Computed values

GaAs, H substitutional on As, q = 0, H displaced into an interstitial–vacancy-like geometry, n_def = 1 × 10²⁰ cm⁻³ by r²SCAN + T-matrix and Boltzmann transport (remark: this method missed its lab check; rough, as an atom is too loosely held to be harmonic) => mean phonon scattering rate at 0.5 THz due solely to defect-induced IFC changes 1.1 ns⁻¹, mean phonon scattering rate at 1 THz due solely to defect-induced IFC changes 55 ns⁻¹, mean phonon scattering rate at 1.5 THz due solely to defect-induced IFC changes 47 ns⁻¹, mean phonon scattering rate at 2 THz due solely to defect-induced IFC changes 84 ns⁻¹, mean phonon scattering rate at 3 THz due solely to defect-induced IFC changes 78 ns⁻¹, mean phonon scattering rate at 4 THz due solely to defect-induced IFC changes 160 ns⁻¹
4H-SiC (P63mc), Au on C's site, 4H polytype, hexagonal (h) C site, charge +3, no free-carrier scattering, 1e20 defects/cm³ by PBEsol (partly with r²SCAN force constants) + T-matrix and Boltzmann transport (remark: the same calculation in r2SCAN missed its lab check on dopants that give free carriers; the defect's scattering is probably a little low; from a small supercell, whose images affect the defect strongly) => mean phonon scattering rate at 2 THz due solely to defect-induced IFC changes 0.47 ns⁻¹, mean phonon scattering rate at 3 THz due solely to defect-induced IFC changes 3.2 ns⁻¹, mean phonon scattering rate at 4 THz due solely to defect-induced IFC changes 31 ns⁻¹, mean phonon scattering rate at 6 THz due solely to defect-induced IFC changes 72 ns⁻¹, mean phonon scattering rate at 8 THz due solely to defect-induced IFC changes 110 ns⁻¹, mean phonon scattering rate at 12 THz due solely to defect-induced IFC changes 99 ns⁻¹